{"formula": "monoclinic Sc₄Pd₂AgIn", "sg": "C2/m, monoclinic", "xc": "r2SCAN meta-GGA", "volume [Å³ per atom]": 19.5}
{"formula": "orthorhombic Cu₂SnTe₃", "sg": "Imm2, orthorhombic", "xc": "PET-OMat-S (machine-learned potential)", "volume [Å³ per atom]": 29.4}